crystal	space group	theory	volume [Å³/atom]
CsRbCd2Br6	Fm-3m	PBEsol	33
W₃NbS₄Te₄	R3m, rhombohedral	PBE+D3(BJ)	21
MgZnGa4O8	F-43m	PBEsol	11
Ga₂InPSb₂	P3m1, trigonal	PBE	29